Calculated properties

At the r2SCAN+SOC level, NbPd2Al (P4/mmm) (at 4 GPa) shows a mean density of states in a window of roughly ±0.2 eV centred on EF of 0.558 states/eV per atom and an avg. Fermi velocity vF of 4.935 10⁵ m/s.
According to r2SCAN-L, L21 AlCu2Ti has a mean density of states in a window of roughly ±0.2 eV centred on EF of 0.425 states/eV per atom and an avg. Fermi velocity vF of 4.951 10⁵ m/s.
At the HISS level, Ni4PdCo (P3m1) (uniaxial [11-20] strain of +1.2%) (remark: doubtful: the cell isn't fully relaxed) shows a mean density of states in a window of roughly ±0.2 eV centred on EF of 0.258 states/eV per atom, a spin polarization around the Fermi energy of -12.55 %, a largest local magnetic moment (spin contribution) of 2.403 Bohr magnetons, a strain-induced change in total energy of -58.59 meV/atom and a uniaxial stress (+ tensile, − compressive) of -1.984 GPa.
According to HSE03, Cu4Ni (I4/m) (ε_biax = +2.4% in the (001) plane) has a mean density of states in a window of roughly ±0.2 eV centred on EF of 0.316 states/eV per atom, a strain-induced change in total energy of 5.952 meV/atom and a mean in-plane stress σ∥ (positive = tensile) of 2.914 GPa.
According to r²SCAN, PdV (P4/mmm) has a mean density of states in a window of roughly ±0.2 eV centred on EF of 0.886 states/eV per atom, an avg. Fermi velocity vF of 4.071 10⁵ m/s, a direction-averaged Drude plasma frequency of 5.670 eV, a basal-plane Drude plasma energy ħω_p of 5.685 eV, a bare c-axis plasma frequency ωp,c of 5.639 eV and a bulk resistivity × MFP, directional mean of 7.172 10⁻¹⁶ Ω m².
At the PBEsol level, RuTiK2O6 (Fm-3m) shows a mean density of states in a window of roughly ±0.2 eV centred on EF of 0.439 states/eV per atom, a VRH shear modulus G of 112.3 GPa, a Hill Young's modulus EH of 278.7 GPa, a C11 of 361.4 GPa, a C12 of 87.43 GPa and a C44 of 98.37 GPa.
According to r²SCAN, Sn2Au2CuAg3 (Amm2) (lattice parameters set to Ag3CuNi2Sn2 values) has a mean density of states in a window of roughly ±0.2 eV centred on EF of 0.235 states/eV per atom.
At the HSE06 level, TiYO (P4/nmm) (lattice parameters set to ScTiO values) shows a mean density of states in a window of roughly ±0.2 eV centred on EF of 0.474 states/eV per atom.
According to PBEsol, CuAlSn2O6 (R3) (at 8 GPa) has a mean density of states in a window of roughly ±0.2 eV centred on EF of 0.658 states/eV per atom.
According to LDA, Cu3Ba2P (Pmm2) has a mean density of states in a window of roughly ±0.2 eV centred on EF of 0.423 states/eV per atom.
At the r2SCAN-L level, CuAgHf4 (P4/mmm) shows a mean density of states in a window of roughly ±0.2 eV centred on EF of 0.494 states/eV per atom.
At the rMS-RPBEl level, PbSiC (Imm2) shows a mean density of states in a window of roughly ±0.2 eV centred on EF of 0.310 states/eV per atom.
At the LDA+U level, CuO (P42/mmc) shows a mean density of states in a window of roughly ±0.2 eV centred on EF of 0.486 states/eV per atom and an avg. Fermi velocity vF of 3.478 10⁵ m/s.
According to HSE06, InNb5 (P-62m) (lattice parameters set to Zr5In values) has a mean density of states in a window of roughly ±0.2 eV centred on EF of 0.933 states/eV per atom.
According to PBEsol, ZnIrTiMg (F-43m) has a mean density of states in a window of roughly ±0.2 eV centred on EF of 0.767 states/eV per atom, an avg. Fermi velocity vF of 3.154 10⁵ m/s, a VRH shear modulus G of 50.67 GPa, a Hill Young's modulus EH of 136.4 GPa, a C11 of 179.8 GPa and a C12 of 130.8 GPa.
At the revTPSS level, PdHf4 (I4/mmm) (lattice parameters set to Ti4Pd values) shows a mean density of states in a window of roughly ±0.2 eV centred on EF of 0.773 states/eV per atom.
At the TPSS level, Mg2LiNi (P4/mmm) shows a mean density of states in a window of roughly ±0.2 eV centred on EF of 0.588 states/eV per atom.
At the LDA (VWN) level, Ga3Co2Ti3 (P-62m) shows a mean density of states in a window of roughly ±0.2 eV centred on EF of 0.526 states/eV per atom.
According to SCAN, SnNiAg (P4/nmm) has a mean density of states in a window of roughly ±0.2 eV centred on EF of 0.569 states/eV per atom.
According to SCAN, HfTiPd2W2 (Imm2) (+1.5% uniaxial strain along [010]) has a mean density of states in a window of roughly ±0.2 eV centred on EF of 1.021 states/eV per atom.
At the optB86b-vdW level, TaPt (Cmcm) (+3% biaxial strain in the (010) plane) shows a mean density of states in a window of roughly ±0.2 eV centred on EF of 0.821 states/eV per atom and an avg. Fermi velocity vF of 3.259 10⁵ m/s.
At the HSE06 level, SnRh2Mg4Ge (P-6m2) shows a mean density of states in a window of roughly ±0.2 eV centred on EF of 0.261 states/eV per atom.
At the WC level, SrScAl2 (Amm2) shows a mean density of states in a window of roughly ±0.2 eV centred on EF of 0.669 states/eV per atom and an avg. Fermi velocity vF of 3.029 10⁵ m/s.
According to r²SCAN, TaZr4Zn3 (P4/mmm) has a mean density of states in a window of roughly ±0.2 eV centred on EF of 0.787 states/eV per atom.
According to HSE06, ZnNiIrTi (I-4m2) has a mean density of states in a window of roughly ±0.2 eV centred on EF of 0.293 states/eV per atom and an avg. Fermi velocity vF of 6.567 10⁵ m/s.
At the rev-vdW-DF2 level, VWTiC3 (P3m1) (ε_biax = -0.5% in the (10-10) plane) shows a mean density of states in a window of roughly ±0.2 eV centred on EF of 0.473 states/eV per atom.
At the LDA level, TaNi2Al3 (P4/mmm) shows a mean density of states in a window of roughly ±0.2 eV centred on EF of 0.386 states/eV per atom.
At the HSE06 level, Zn2FePd3 (P4/mmm) (lattice parameters set to Pd3FeCu2 values) (remark: doubtful: the run may have ended in a false, metastable or unconverged electronic or spin state) shows a mean density of states in a window of roughly ±0.2 eV centred on EF of 0.389 states/eV per atom and a spin polarization around the Fermi energy of -34.21 %.
According to optB88-vdW, δ-Al3Pd2 (under 4.5 GPa pressure) has a mean density of states in a window of roughly ±0.2 eV centred on EF of 0.233 states/eV per atom.
According to MS2, ZrRuSi2 (R-3m) (on the lattice of ZrCoSi2) has a mean density of states in a window of roughly ±0.2 eV centred on EF of 0.420 states/eV per atom and an avg. Fermi velocity vF of 4.265 10⁵ m/s.
At the r²SCAN level, InZnY2 (Fm-3m) (biaxially strained by +1.5% in the (110) plane, cell otherwise fixed) shows a mean density of states in a window of roughly ±0.2 eV centred on EF of 0.649 states/eV per atom, an avg. Fermi velocity vF of 3.819 10⁵ m/s, a strain-induced change in total energy of 5.308 meV/atom and a mean in-plane stress σ∥ (positive = tensile) of 2.214 GPa.
At the HSE06 level, Pd2CuGa (P4/mmm) shows a mean density of states in a window of roughly ±0.2 eV centred on EF of 0.145 states/eV per atom, a VRH shear modulus G of 62.76 GPa, a Hill Young's modulus EH of 166.2 GPa, a C11 of 230.7 GPa, a C12 of 110.9 GPa and a C13 of 135.7 GPa.